Computed values

- amorphous multicomponent oxide with In, Ga and Zn cations in a mole ratio of 5:1:3, O atom (bonded to 2 In and 2 Zn; 3.76 Å from the defect) at interstitial H (charge -1; as a hydroxyl; nearest metals Zn at 2.3 Å, Zn at 2.4 Å, In at 2.5 Å, Zn at 2.7 Å and Ga at 2.8 Å): r²SCAN (remark: not checked against measurements; a learned potential made the glass; the structure isn't a minimum in HSE06; it may ionize in a larger cell; metals trap two of the electrons, and in HSE06 such forms are almost never as stable as charge +1; includes a lasting rearrangement of the glass; without the cell's charged background, about 0.2 eV higher per unit of positive charge; with the core hole its sign may differ) initial-state ΔBE(O 1s) vs. the O mean in the defect-free film -0.06 eV, initial-state oxygen 1s core-electron binding energy minus that of the same atom without the defect -0.30 eV